Relaxed structures from a DFT study of these cases:
- C on O's site with added H near the interface of amorphous SiO2 on amorphous InGaZnO4 (model 2)
- C on O's site near the interface of amorphous SiO2 on amorphous InGaZnO4 (model 2)

They can include metastable forms and reference structures, such as a clean host or a free molecule. Learned potentials proposed many of the starting structures, and made any amorphous part.

A periodic cell (CGa20HIn20O149Si35Zn20, charge +7), relaxed in HSE06:
246
Lattice="11 0 0 0 11 0 0 0 26.7144" pbc="T T T"
In 0.037 9.08 0.01
O 7.405 3.885 0.141
O 3.546 8.993 0.097
O 0.141 2.182 0.158
Zn 5.757 0.049 0.357
Zn 8.666 1.307 0.383
O 6.941 9.573 0.607
Zn 0.018 4.046 0.841
O 6.91 6.954 0.925
O 9.767 10.831 0.889
Zn 2.646 7.465 1.099
Ga 2.786 10.446 1.123
O 9.798 8.121 1.481
Zn 3.017 2.576 1.629
Zn 0.272 0.81 1.71
O 3.963 6.185 1.713
O 1.522 9.274 1.843
O 4.541 10.787 1.771
O 9.568 5.126 1.918
In 6.603 3.39 1.99
In 8.48 9.551 2.047
O 8.241 2.167 2.125
O 2.189 0.936 2.305
O 1.582 3.871 2.369
O 4.726 2.865 2.474
Zn 10.614 6.768 2.485
In 5.651 6.889 2.6
O 1.47 6.868 2.891
In 2.854 5.353 3.264
O 6.409 8.787 3.33
O 6.944 4.984 3.402
Ga 4.862 9.906 3.36
O 10.825 1.438 3.565
Ga 1.77 8.556 3.597
Ga 8.975 1.58 3.656
Ga 8.852 5.128 3.659
O 3.625 8.606 3.746
O 8.745 10.687 3.714
Zn 2.154 0.561 4.207
Zn 4.853 2.017 4.204
In 0.588 3.243 4.15
O 4.533 6.194 4.375
O 9.931 6.46 4.43
O 4.188 0.229 4.544
O 9.464 3.557 4.484
O 6.822 1.607 4.559
O 1.035 9.947 4.658
Zn 10.076 10.365 5.044
O 4.457 3.688 5.107
O 1.679 4.767 5.149
Ga 5.862 4.972 5.135
Zn 7.004 8.409 5.227
H 9.276 7.892 5.32
C 7.358 0.994 5.535
Ga 3.852 7.59 5.502
O 1.935 2.061 5.618
O 6.869 6.48 5.648
O 1.93 7.716 5.567
O 8.639 1.298 5.725
O 8.921 8.684 5.798
O 5.223 8.859 6.007
Ga 2.937 3.645 6.111
In 0.31 6.286 6.165
O 6.842 0.156 6.289
O 6.928 4.051 6.499
Ga 1.267 9.406 6.492
In 9.036 3.442 6.599
In 4.651 10.778 6.591
O 10.962 0.05 6.765
O 9.441 5.457 7.087
O 4.165 6.688 7.134
Ga 0.953 1.552 7.228
Ga 7.577 5.813 7.235
O 2.795 9.978 7.335
O 4.664 1.622 7.365
O 10.953 3.098 7.364
O 0.085 8.268 7.379
Zn 9.197 0.603 7.781
O 3.045 4.084 7.844
Zn 5.615 7.844 7.756
Ga 9.168 8.412 7.848
Zn 6.28 2.587 7.851
O 7.537 7.527 8.059
O 8.226 2.283 8.235
O 1.157 5.982 8.216
Ga 3.092 5.913 8.402
O 8.779 9.993 8.633
O 1.875 1.385 8.791
Zn 3.605 2.461 8.819
Zn 0.205 4.396 8.869
O 7.14 5.188 9.036
O 5.262 9.152 9.08
Ga 0.681 7.675 9.21
In 3.241 9.625 9.338
O 9.854 7.314 9.368
O 2.592 7.596 9.599
O 5.535 2.821 9.665
O 10.255 1.361 9.785
O 4.236 5.699 9.889
Ga 8.574 6.066 9.867
Ga 8.879 2.635 9.962
O 9.524 4.432 10.13
Ga 5.716 4.593 10.105
O 0.713 9.419 10.084
Zn 9.985 10.366 10.123
Ga 1.027 1.855 10.39
In 6.707 8.941 10.586
O 0.952 3.755 10.691
O 3.21 2.491 10.802
O 3.442 10.675 11.071
Ga 3.702 7.024 11.217
O 7.832 7.106 11.207
O 6.266 10.87 11.201
In 4.854 1.344 11.308
O 7.993 2.276 11.466
O 8.721 9.685 11.499
Ga 2.577 3.972 11.642
Zn 10.491 4.61 11.939
O 5.937 4.707 11.896
In 1.584 10.082 11.907
O 0.848 1.051 12.047
O 5.285 7.887 11.962
O 10.848 6.487 12.149
O 2.913 5.676 12.262
O 2.708 8.246 12.336
In 7.805 0.412 12.38
In 9.513 8.008 12.447
Zn 7.065 3.369 12.779
In 6.69 6.343 12.897
O 5.762 1.935 13.235
Zn 1.373 6.999 13.181
O 2.506 3.391 13.368
O 0.252 8.989 13.374
In 4.173 9.264 13.438
O 10.425 3.609 13.618
O 8.144 4.782 13.576
O 8.977 0.779 13.898
In 0.878 2.083 13.875
O 8.128 7.503 13.924
O 2.34 10.398 13.935
O 5.522 10.566 14.109
In 3.371 4.974 14.342
O 5.181 6.166 14.406
Si 9.246 4.177 14.635
Si 0.998 9.796 14.619
Si 5.438 1.09 14.652
O 2.073 6.479 15.027
O 0.064 0.029 15.07
O 3.999 1.522 15.238
O 8.838 9.497 15.222
Si 9.42 10.983 15.205
O 8.467 3.024 15.421
Si 8.087 8.107 15.449
O 3.933 8.188 15.467
O 1.527 2.446 15.709
O 9.872 5.18 15.736
Si 5.219 7.154 15.725
O 6.541 1.387 15.777
O 6.494 8.104 15.778
O 1.317 8.83 15.842
Si 2.428 7.697 16.073
Si 3.021 2.368 16.212
O 3.722 3.951 16.203
O 8.995 0.71 16.55
Si 7.924 1.906 16.451
O 8.84 7.332 16.605
O 4.932 6.186 16.947
Si 9.315 5.872 17.119
Si 4.493 4.718 17.491
O 2.615 7.48 17.62
O 3.037 1.913 17.73
O 8.033 5.075 17.662
O 7.838 2.449 17.943
O 5.764 3.868 17.876
O 10.392 6.039 18.282
Si 7.286 3.873 18.432
O 0.685 0.766 18.526
O 3.486 4.867 18.698
Si 1.963 1.725 18.93
Si 2.495 7.92 19.199
O 1.378 3.135 19.438
O 2.919 9.449 19.438
O 9.807 9.766 19.359
O 1 7.573 19.628
Si 10.807 0.022 19.681
Si 10.8 6.519 19.787
O 7.397 3.987 20.019
O 2.863 1.014 20.076
O 3.475 7.052 20.109
Si 3.742 5.481 20.195
O 9.909 1.101 20.511
O 9.655 7.391 20.538
O 0.205 5.188 20.626
O 5.284 5.405 20.575
Si 2.508 10.524 20.588
Si 9.26 8.954 20.688
O 0.915 10.448 20.725
Si 1.29 3.993 20.802
O 7.671 9.021 21.039
O 2.727 4.676 21.15
Si 6.45 4.517 21.21
Si 9.397 0.535 21.94
O 5.678 3.272 21.901
O 0.982 2.935 22
O 9.781 9.91 21.966
O 7.782 0.501 22.097
O 3.123 10.286 22.051
O 7.306 5.414 22.214
O 5.641 9.899 22.34
Si 7.232 9.969 22.293
Si 4.374 10.613 22.981
O 10.065 1.442 23.106
O 4.654 1.179 23.192
Si 0.432 2.263 23.334
Si 5.156 2.685 23.271
O 8.902 7.287 23.377
O 9.559 4.856 23.454
Si 8.227 5.802 23.456
O 7.757 9.559 23.806
O 3.897 3.496 23.971
O 0.91 6.032 24.125
O 1.341 1.281 24.296
O 6.425 2.851 24.307
Si 8.909 8.568 24.348
O 0.397 3.444 24.462
Si 10.776 4.923 24.471
O 4.124 10.03 24.495
O 3.169 7.494 24.623
O 7.454 5.587 24.844
O 10.297 9.169 24.86
Si 2.017 6.509 25.187
Si 4.072 8.648 25.306
Si 3.538 3.761 25.503
O 5.585 8.094 25.535
O 2.751 5.137 25.775
O 8.277 7.952 25.8
Si 1.342 1.554 25.884
Si 6.398 3.037 25.875
O 10.347 5.123 26.056
O 2.655 2.545 26.285
O 4.928 3.582 26.36
O 1.579 0.07 26.547
O 6.75 1.538 26.529
O 1.296 7.264 26.451
Si 6.841 8.156 26.502
In 8.444 5.744 26.621

A periodic cell (CGa20HIn20O149Si35Zn20, charge +5), relaxed in HSE06:
246
Lattice="11 0 0 0 11 0 0 0 26.7144" pbc="T T T"
O 6.819 1.457 0
O 3.335 9.072 0.059
Zn 8.787 1.093 0.248
O 6.981 3.947 0.339
Zn 5.75 0.08 0.678
O 6.942 9.613 0.71
Zn 10.159 3.57 0.799
O 9.64 10.47 0.776
O 6.937 7.103 0.933
O 9.914 7.84 1.082
Ga 2.599 10.515 1.107
Zn 2.589 7.613 1.192
Zn 0.016 6.268 1.45
Zn 2.058 2.73 1.556
O 9.188 5.246 1.734
O 3.959 6.395 1.746
O 0.715 4.171 1.831
O 4.312 10.871 1.825
O 8.736 2.338 2.022
O 1.42 9.292 1.965
Zn 0.078 10.879 2.022
In 8.58 9.093 2.068
O 1.729 0.911 2.233
In 6.708 3.176 2.328
In 5.666 7.034 2.632
O 1.351 6.81 2.968
O 2.905 3.411 3.201
In 2.97 5.494 3.326
Ga 8.665 5.654 3.42
O 6.252 8.927 3.354
O 9.498 10.665 3.364
Ga 9.301 1.514 3.531
O 6.816 5.36 3.521
Ga 4.751 10.131 3.507
O 8.834 7.517 3.672
Ga 1.612 8.553 3.706
Zn 4.585 2.5 3.812
In 0.526 3.827 3.851
O 3.468 8.813 3.866
O 6.843 0.348 4.293
Zn 1.903 0.899 4.257
O 10.958 1.906 4.251
O 4.047 0.614 4.46
O 9.66 4.514 4.468
O 4.521 6.418 4.471
H 8.966 7.872 4.573
O 0.972 10.063 4.745
O 8.26 1.815 5.138
C 7.116 1.138 5.205
Ga 5.887 5.281 5.249
Zn 6.925 8.801 5.237
Zn 10.029 10.403 5.203
O 1.703 4.9 5.256
O 4.677 3.806 5.373
Ga 3.776 7.874 5.523
O 1.769 7.812 5.602
O 8.746 9.118 5.901
O 2.373 1.98 6.025
O 5.127 9.242 5.989
Ga 2.983 3.779 6.123
O 6.654 6.893 6.14
O 6.367 1.338 6.227
O 7.222 4.401 6.337
In 9.273 3.67 6.387
In 4.375 0.201 6.512
In 0.552 6.331 6.487
Ga 1.195 9.528 6.578
O 10.902 0.25 6.864
O 9.636 5.702 6.972
O 3.976 6.909 7.091
Ga 1.012 1.716 7.268
Ga 7.8 6.013 7.329
O 2.753 10.036 7.304
O 0.072 3.304 7.375
Zn 6.553 2.93 7.47
Zn 5.616 7.872 7.573
O 0.043 8.408 7.574
Ga 9.171 8.816 7.691
O 3.071 4.217 7.878
Zn 9.387 0.828 8.043
O 8.431 2.516 8.059
O 1.227 6.082 8.444
O 8.165 7.509 8.449
O 4.527 0.741 8.513
Ga 3.141 6.067 8.475
O 8.712 10.21 8.743
O 1.756 1.572 8.929
Zn 3.499 2.579 8.868
Zn 0.351 4.424 9.043
O 7.369 5.226 9.021
O 5.598 3.135 9.063
O 5.514 8.904 9.083
In 3.637 9.824 9.236
Ga 0.782 7.91 9.417
O 2.685 7.832 9.623
O 4.402 5.91 9.816
O 10.062 1.476 9.944
Ga 8.722 2.82 9.925
Ga 8.796 6.213 9.885
Ga 5.823 4.732 9.977
O 0.601 9.674 10.109
O 9.625 4.443 10.228
O 10.32 7.226 10.246
Zn 9.835 10.439 10.362
In 5.437 1.427 10.457
Ga 0.816 1.884 10.466
In 6.909 8.827 10.573
O 3.783 2.643 10.809
O 1.122 3.732 10.8
O 7.476 2.175 11.103
O 3.526 10.6 11.12
Ga 3.789 7.087 11.239
O 7.9 7.03 11.267
O 6.131 10.69 11.295
Ga 2.826 3.871 11.693
O 8.642 9.642 11.654
O 6.019 4.726 11.779
In 1.636 10.089 11.839
O 5.391 7.914 11.937
O 0.898 1.069 12.071
Zn 10.65 4.593 12.061
O 3.097 5.632 12.228
In 9.663 7.888 12.393
O 2.787 8.243 12.366
In 7.495 0.277 12.683
Zn 7.02 3.355 12.727
O 10.888 6.295 12.788
In 6.751 6.332 12.916
In 4.368 9.643 12.881
Zn 1.514 7.058 13.297
O 0.355 9.022 13.33
O 2.587 3.386 13.423
O 6.142 1.869 13.509
O 10.388 3.413 13.646
O 8.166 4.697 13.552
O 2.452 10.481 13.846
O 9.028 0.659 13.851
In 0.979 2.039 13.912
O 8.204 7.51 13.915
O 5.719 10.512 14.138
In 3.463 5.012 14.336
O 5.273 6.181 14.435
Si 1.153 9.822 14.546
Si 9.22 4.043 14.632
Si 5.612 1.015 14.805
O 0.18 0.036 15.012
O 2.205 6.474 15.108
Si 9.54 10.94 15.181
O 4.141 1.452 15.29
O 8.978 9.452 15.338
O 8.333 2.951 15.415
Si 8.193 8.06 15.449
O 4.048 8.204 15.639
O 1.65 2.414 15.734
O 9.866 4.977 15.785
Si 5.305 7.182 15.759
O 6.617 8.081 15.837
O 1.462 8.87 15.786
O 6.62 1.126 16.055
Si 2.55 7.729 16.111
Si 3.151 2.346 16.204
O 3.869 3.91 16.166
O 9.197 0.736 16.522
Si 8.009 1.817 16.518
O 8.919 7.205 16.572
O 5.062 6.151 16.969
Si 9.383 5.767 17.128
Si 4.605 4.684 17.463
O 3.12 1.913 17.737
O 2.551 7.469 17.673
O 5.858 3.812 17.885
O 8.152 5.027 17.86
O 7.977 2.394 18.004
O 10.532 6.01 18.219
O 0.705 0.72 18.386
Si 7.356 3.784 18.504
O 3.523 4.797 18.622
Si 1.951 1.706 18.835
Si 2.499 7.863 19.247
O 9.78 9.717 19.159
O 1.302 3.097 19.331
O 2.914 9.392 19.513
Si 10.762 10.989 19.497
Si 10.794 6.474 19.754
O 1.03 7.498 19.769
O 2.792 1 20.029
O 7.339 3.779 20.107
Si 3.701 5.378 20.134
O 3.519 6.965 20.089
O 9.818 1.076 20.266
O 9.586 7.364 20.387
Si 9.165 8.925 20.473
O 0.098 5.112 20.601
O 5.21 5.193 20.581
O 0.817 10.436 20.605
Si 2.413 10.526 20.555
Si 1.196 3.919 20.718
O 7.557 8.994 20.764
O 2.629 4.609 21.058
Si 6.367 4.342 21.259
O 7.608 0.489 21.746
Si 9.23 0.53 21.673
O 9.626 9.913 21.743
O 0.897 2.825 21.888
Si 7.065 9.959 21.989
O 5.623 3.15 22.065
O 5.468 9.851 22.059
O 2.952 10.383 22.057
O 7.185 5.322 22.205
O 9.84 1.445 22.864
Si 4.287 10.513 22.91
Si 0.242 2.173 23.189
O 8.654 7.313 23.197
O 4.728 1.004 23.328
Si 5.095 2.549 23.427
O 9.462 4.927 23.407
Si 8.095 5.807 23.411
O 7.577 9.623 23.522
O 3.735 3.243 24.065
Si 8.692 8.624 24.115
O 1.042 1.104 24.16
O 0.216 3.343 24.314
O 0.834 5.888 24.288
O 3.984 9.792 24.33
O 6.273 2.815 24.541
Si 10.621 4.816 24.482
O 10.148 9.18 24.5
O 7.317 5.642 24.801
O 3.093 7.295 24.813
Si 1.98 6.256 25.349
Si 3.934 8.574 25.34
Si 3.305 3.423 25.591
O 8.112 8.145 25.614
O 5.455 8.134 25.662
Si 0.934 1.308 25.757
O 2.707 4.888 25.888
O 10.072 4.927 26.024
Si 6.185 2.876 26.127
O 2.187 2.351 26.254
In 10.822 9.011 26.361
O 1.297 10.851 26.442
O 10.585 1.877 26.501
O 4.594 3.032 26.538
Si 6.787 8.282 26.5
In 8.177 5.692 26.606
O 1.238 7.01 26.617

A periodic cell (CGa20HIn20O149Si35Zn20, charge +5), relaxed in HSE06:
246
Lattice="11 0 0 0 11 0 0 0 26.7144" pbc="T T T"
O 6.796 1.565 0.036
O 3.395 9.048 0.115
Zn 8.816 1.245 0.213
O 6.992 4.024 0.383
Zn 5.691 0.154 0.574
O 6.834 9.653 0.564
O 9.613 10.598 0.739
Zn 10.264 3.652 0.842
O 6.889 7.118 0.889
Ga 2.623 10.507 1.134
Zn 2.656 7.546 1.183
O 9.835 8.043 1.365
Zn 2.121 2.709 1.563
O 4.031 6.31 1.714
Zn 10.964 6.465 1.652
O 9.289 5.358 1.827
O 4.361 10.885 1.838
O 0.785 4.119 1.936
O 8.769 2.398 2.009
O 1.388 9.326 1.951
In 8.4 9.379 2.005
Zn 0.064 10.926 2.06
O 1.775 0.902 2.227
In 6.744 3.178 2.34
In 5.719 6.99 2.619
O 1.495 6.849 2.883
O 2.97 3.361 3.226
In 3.003 5.439 3.29
O 6.472 8.887 3.288
O 9.444 10.744 3.339
Ga 4.86 10.148 3.514
Ga 9.33 1.634 3.559
O 6.978 5.449 3.594
Ga 8.853 5.482 3.601
Ga 1.684 8.57 3.673
O 3.576 8.797 3.779
Zn 4.63 2.485 3.856
In 0.634 3.649 3.929
O 6.76 0.331 4.211
Zn 1.984 0.826 4.242
O 0.045 1.727 4.242
O 9.591 3.981 4.407
O 4.574 6.386 4.427
O 4.057 0.595 4.464
O 9.874 6.788 4.529
O 1.005 10.041 4.711
H 9.395 7.559 4.89
Zn 10.058 10.424 5.145
C 7.081 1.057 5.169
O 8.246 1.671 5.156
O 1.709 4.888 5.229
Zn 6.986 8.73 5.243
Ga 5.926 5.265 5.253
O 4.699 3.803 5.398
O 1.843 7.808 5.542
Ga 3.815 7.84 5.478
O 8.789 9.091 5.836
O 5.172 9.216 5.901
O 2.399 1.977 6.021
Ga 2.993 3.782 6.135
O 6.7 6.858 6.139
O 6.34 1.255 6.198
O 7.224 4.339 6.335
In 0.413 6.377 6.306
In 9.268 3.549 6.449
In 4.388 0.155 6.51
Ga 1.213 9.495 6.537
O 10.937 0.19 6.852
O 4.027 6.866 7.046
O 9.644 5.527 7.092
Ga 1.061 1.643 7.27
Ga 7.823 5.937 7.333
O 2.772 9.994 7.276
O 0.077 3.188 7.399
Zn 6.526 2.87 7.453
O 0.031 8.369 7.489
Zn 5.647 7.814 7.57
Ga 9.169 8.795 7.644
O 3.063 4.198 7.888
Zn 9.43 0.784 8.035
O 8.393 2.432 8.074
O 1.206 6.091 8.295
Ga 3.117 6.068 8.42
O 8.187 7.471 8.406
O 4.538 0.702 8.505
O 8.715 10.172 8.711
O 1.792 1.493 8.936
Zn 3.499 2.557 8.866
Zn 0.331 4.452 8.962
O 7.344 5.208 9.023
O 5.59 3.098 9.054
O 5.526 8.884 9.05
In 3.636 9.789 9.217
Ga 0.775 7.849 9.342
O 2.68 7.79 9.568
O 4.382 5.883 9.783
O 10.069 1.432 9.93
Ga 8.72 2.768 9.929
Ga 8.797 6.173 9.865
Ga 5.798 4.703 9.962
O 0.603 9.615 10.059
O 9.613 4.397 10.213
O 10.338 7.161 10.21
Zn 9.845 10.39 10.334
Ga 0.82 1.875 10.439
In 5.423 1.39 10.455
In 6.908 8.801 10.559
O 1.122 3.725 10.748
O 3.784 2.624 10.806
O 7.472 2.131 11.11
O 3.526 10.575 11.095
O 7.908 7.007 11.245
Ga 3.788 7.054 11.209
O 6.123 10.654 11.292
O 8.645 9.617 11.629
Ga 2.81 3.856 11.669
O 6.012 4.702 11.764
In 1.627 10.064 11.796
O 5.388 7.885 11.911
O 0.902 1.052 12.044
Zn 10.647 4.567 12.029
O 3.091 5.612 12.211
O 2.782 8.219 12.322
In 9.665 7.859 12.37
In 7.496 0.26 12.663
Zn 7.009 3.334 12.722
O 10.887 6.266 12.772
In 6.752 6.309 12.895
In 4.363 9.617 12.862
Zn 1.522 7.025 13.262
O 0.347 9.007 13.291
O 2.57 3.371 13.4
O 6.133 1.845 13.5
O 8.157 4.676 13.547
O 10.383 3.398 13.632
O 9.02 0.642 13.841
O 2.447 10.455 13.81
In 0.971 2.017 13.892
O 8.203 7.493 13.894
O 5.709 10.487 14.127
In 3.46 4.986 14.32
O 5.269 6.159 14.412
Si 1.145 9.801 14.51
Si 9.219 4.027 14.624
Si 5.608 0.988 14.796
O 0.176 0.015 14.988
O 2.204 6.452 15.089
Si 9.536 10.922 15.169
O 4.138 1.426 15.288
O 8.975 9.434 15.325
O 8.334 2.935 15.412
Si 8.187 8.042 15.428
O 4.043 8.185 15.61
O 1.647 2.389 15.714
Si 5.3 7.162 15.733
O 1.453 8.847 15.747
O 9.864 4.96 15.781
O 6.611 8.063 15.811
O 6.62 1.105 16.044
Si 2.546 7.714 16.085
Si 3.145 2.323 16.194
O 3.866 3.888 16.155
O 9.197 0.719 16.512
Si 8.006 1.8 16.513
O 8.907 7.186 16.555
O 5.057 6.133 16.945
Si 9.376 5.755 17.121
Si 4.601 4.669 17.449
O 3.107 1.902 17.73
O 2.548 7.48 17.652
O 5.852 3.8 17.887
O 8.148 5.008 17.853
O 7.966 2.376 18.002
O 10.511 6.016 18.224
O 0.695 0.723 18.414
Si 7.351 3.77 18.504
O 3.52 4.796 18.607
Si 1.949 1.707 18.841
Si 2.498 7.873 19.226
O 9.774 9.73 19.212
O 1.307 3.104 19.332
O 2.918 9.399 19.506
Si 10.768 10.994 19.539
O 1.029 7.509 19.749
Si 10.792 6.484 19.755
O 2.799 1.007 20.033
O 7.338 3.783 20.11
Si 3.705 5.387 20.115
O 3.521 6.972 20.064
O 9.836 1.082 20.323
O 9.597 7.373 20.418
Si 9.179 8.933 20.531
O 0.108 5.123 20.601
O 5.216 5.205 20.558
O 0.837 10.436 20.632
Si 2.433 10.529 20.561
Si 1.206 3.931 20.715
O 7.575 9.003 20.855
O 2.639 4.622 21.049
Si 6.367 4.363 21.257
Si 9.266 0.537 21.737
O 7.646 0.496 21.841
O 9.661 9.916 21.801
O 0.916 2.839 21.889
O 5.618 3.18 22.076
Si 7.107 9.968 22.09
O 2.997 10.386 22.055
O 7.165 5.354 22.215
O 5.512 9.878 22.195
O 9.883 1.461 22.917
Si 4.289 10.56 22.964
Si 0.285 2.207 23.209
O 8.695 7.29 23.243
O 4.69 1.068 23.369
Si 5.079 2.611 23.448
O 9.414 4.87 23.426
Si 8.077 5.799 23.436
O 7.651 9.615 23.608
O 3.732 3.338 24.08
O 1.099 1.15 24.177
Si 8.758 8.59 24.176
O 0.272 3.399 24.313
O 0.73 5.971 24.314
O 3.945 9.867 24.396
Si 10.584 4.827 24.495
O 6.258 2.877 24.563
O 10.213 9.109 24.603
O 7.31 5.646 24.833
O 2.99 7.368 24.83
Si 3.911 8.595 25.345
Si 1.873 6.335 25.374
O 5.437 8.089 25.548
Si 3.286 3.524 25.602
O 8.143 8.099 25.663
Si 0.984 1.338 25.775
O 2.618 4.962 25.892
O 10.038 4.921 26.042
Si 6.173 2.988 26.148
O 2.233 2.39 26.265
Si 6.742 8.265 26.431
O 10.646 1.945 26.505
In 10.826 9.054 26.498
O 1.34 10.879 26.454
O 4.589 3.19 26.556
In 8.192 5.73 26.648
O 1.153 7.084 26.671

A periodic cell (CGa20HIn20O149Si35Zn20, charge +3), relaxed in HSE06:
246
Lattice="11 0 0 0 11 0 0 0 26.7144" pbc="T T T"
Zn 8.815 1.052 0.009
O 1.22 6.909 0.008
O 3.546 8.995 0.188
In 10.894 9.163 0.218
Zn 10.592 3.237 0.256
O 7.236 3.758 0.373
Zn 5.631 10.964 0.551
O 6.606 6.795 0.801
O 6.668 9.386 0.899
Ga 2.523 10.442 1.023
O 9.517 10.558 0.991
Zn 0.264 5.795 1.341
Zn 2.611 7.573 1.385
O 9.399 2.298 1.501
Zn 2.225 2.554 1.56
O 4.169 0.13 1.698
O 0.74 3.934 1.695
O 3.828 6.17 1.77
O 1.369 9.115 1.781
O 1.528 0.791 1.927
O 9.126 5.52 1.876
O 9.892 8.23 2.176
Zn 10.435 0.847 2.346
In 8.193 9.639 2.416
In 8.369 3.601 2.636
In 5.484 7.01 2.603
O 1.285 6.625 2.868
C 6.267 3.547 3.12
O 5.617 4.563 3.058
Ga 9.056 6.853 3.178
H 5.716 2.596 3.346
O 2.775 3.287 3.278
Ga 4.676 10.347 3.33
O 7.376 7.679 3.402
Ga 0.481 8.27 3.434
O 4.097 8.619 3.361
In 2.944 5.359 3.461
O 8.892 0.126 3.649
O 6.461 10.384 3.716
Zn 1.792 0.368 3.848
In 0.514 3.589 3.8
O 0.313 1.603 4.092
O 9.559 4.021 4.3
O 3.65 0.414 4.455
O 4.499 6.383 4.488
O 0.675 9.839 4.504
Zn 3.855 2.349 4.639
O 10.207 7.249 4.552
Ga 7.476 0.314 5.093
Zn 10.214 0.325 5.089
Zn 6.796 8.528 5.148
Ga 3.694 7.945 5.225
O 1.456 4.862 5.252
O 1.898 7.855 5.588
O 4.159 3.95 5.664
O 8.748 1.457 5.906
O 6.009 1.226 5.952
Ga 5.274 5.416 5.951
O 4.957 9.107 5.96
O 8.111 9.674 5.984
In 0.22 6.464 6.217
O 6.558 6.904 6.246
In 9.241 3.458 6.338
O 6.845 4.397 6.325
O 2.535 1.989 6.378
Ga 1.106 9.487 6.381
Ga 2.471 3.862 6.473
In 4.326 0.117 6.555
O 0.031 0.099 6.868
O 9.492 5.427 6.926
O 4.079 6.533 7.032
Zn 6.386 2.709 7.264
Ga 7.731 5.888 7.273
O 2.621 10.082 7.268
Ga 1.057 1.498 7.424
O 0.127 3.131 7.355
O 10.829 8.442 7.367
Ga 8.973 8.966 7.494
Zn 5.475 7.888 7.572
Zn 8.982 0.86 7.786
O 8.225 2.629 8.151
O 2.649 4.258 8.238
O 1.032 6.213 8.199
O 8.25 7.488 8.285
Ga 2.976 6.17 8.477
O 4.497 0.675 8.587
O 8.595 10.271 8.714
Zn 3.438 2.544 8.906
O 5.471 3.155 8.935
Zn 0.449 4.425 8.88
O 7.26 5.327 9.028
O 1.76 1.452 9.107
O 5.383 8.873 9.11
Ga 0.629 7.941 9.201
In 3.479 9.843 9.209
O 2.558 7.842 9.447
O 4.295 5.936 9.821
Ga 8.762 6.272 9.784
Ga 8.679 2.879 9.914
Ga 5.726 4.732 9.895
O 9.995 1.535 9.961
O 0.546 9.678 10.024
O 9.58 4.502 10.198
O 10.305 7.238 10.233
Zn 9.809 10.527 10.214
In 5.431 1.442 10.381
Ga 0.712 1.927 10.515
In 6.869 8.893 10.519
O 1.079 3.764 10.808
O 3.828 2.686 10.853
O 7.427 2.189 11.108
O 3.448 10.597 11.107
Ga 3.805 7.07 11.248
O 7.872 7.11 11.19
O 6.07 10.71 11.313
O 8.634 9.721 11.574
Ga 2.782 3.872 11.676
O 5.985 4.769 11.714
In 1.557 10.092 11.778
O 5.371 7.936 11.949
Zn 10.591 4.66 11.969
O 0.838 1.075 12.108
O 3.059 5.634 12.245
In 9.648 7.938 12.28
O 2.74 8.233 12.268
In 7.532 0.366 12.579
Zn 6.936 3.403 12.691
O 10.816 6.32 12.803
In 6.743 6.375 12.835
In 4.344 9.697 12.817
Zn 1.492 7.029 13.198
O 0.318 9.051 13.285
O 2.56 3.387 13.422
O 6.169 1.885 13.523
O 10.349 3.463 13.616
O 8.098 4.725 13.562
O 9.006 0.689 13.849
O 8.192 7.557 13.847
O 2.443 10.456 13.811
In 0.927 2.085 13.908
O 5.676 10.517 14.139
In 3.454 5.014 14.305
O 5.268 6.175 14.393
Si 1.134 9.825 14.499
Si 9.188 4.082 14.605
Si 5.618 1.012 14.788
O 0.171 0.038 15.001
O 2.18 6.469 15.064
Si 9.53 10.956 15.159
O 4.147 1.478 15.264
O 8.961 9.473 15.331
O 8.332 2.986 15.428
Si 8.168 8.085 15.379
O 4.027 8.2 15.593
O 1.637 2.419 15.734
Si 5.293 7.19 15.697
O 1.433 8.865 15.742
O 9.856 5.006 15.768
O 6.593 8.103 15.776
Si 2.527 7.728 16.048
O 6.613 1.139 16.059
Si 3.148 2.35 16.174
O 3.859 3.923 16.164
O 9.198 0.753 16.507
Si 8.007 1.833 16.504
O 8.866 7.223 16.523
O 5.075 6.168 16.928
Si 9.377 5.815 17.096
Si 4.634 4.701 17.427
O 2.545 7.469 17.618
O 3.138 1.879 17.701
O 5.895 3.837 17.847
O 8.188 5.049 17.872
O 7.99 2.404 18.002
O 10.514 6.131 18.191
O 0.721 0.732 18.47
Si 7.382 3.803 18.49
O 3.603 4.813 18.631
Si 2 1.713 18.831
Si 2.544 7.892 19.179
O 1.391 3.139 19.278
O 9.838 9.725 19.33
O 2.944 9.433 19.419
Si 10.831 0 19.622
Si 10.836 6.522 19.731
O 1.095 7.52 19.751
O 2.866 1.031 20.024
O 3.603 7.024 20.012
O 7.351 3.818 20.093
Si 3.768 5.436 20.124
O 9.883 1.071 20.41
O 0.129 5.13 20.519
O 9.687 7.377 20.504
Si 2.536 10.538 20.536
Si 1.255 3.975 20.651
O 5.243 5.236 20.661
Si 9.286 8.934 20.674
O 0.941 10.461 20.688
O 2.655 4.704 21.028
O 7.704 8.964 21.081
Si 6.46 4.425 21.289
O 0.948 2.885 21.805
Si 9.369 0.529 21.85
O 9.808 9.925 21.916
O 7.756 0.451 22.033
O 3.21 10.313 21.964
O 7.339 5.475 22.117
O 5.815 3.236 22.174
Si 7.262 9.915 22.339
O 5.677 9.752 22.454
O 10.011 1.484 22.981
Si 4.388 10.515 23.014
Si 0.428 2.241 23.161
O 4.806 1.043 23.294
O 9.532 4.892 23.383
Si 8.192 5.823 23.417
O 8.846 7.314 23.443
Si 5.235 2.572 23.494
O 1.403 1.177 23.934
O 7.853 9.623 23.855
O 3.878 3.287 24.095
O 0.407 3.428 24.27
O 0.867 5.973 24.306
Si 10.706 4.856 24.45
O 3.893 9.877 24.427
Si 8.861 8.533 24.49
O 6.374 2.748 24.643
O 7.338 5.58 24.739
O 3.1 7.321 24.898
O 10.285 9.012 25.023
Si 1.995 6.27 25.422
Si 3.97 8.595 25.389
Si 1.182 1.117 25.535
O 5.548 8.207 25.471
Si 3.401 3.419 25.617
O 2.707 4.854 25.872
O 8.165 7.986 25.923
O 10.7 1.562 26.011
O 10.12 4.897 26.008
O 2.305 2.264 26.178
Si 6.281 2.785 26.25
O 1.519 10.67 26.164
O 4.682 3.072 26.596
In 8.107 5.55 26.59
Si 6.687 8.115 26.582
O 6.819 1.284 26.696
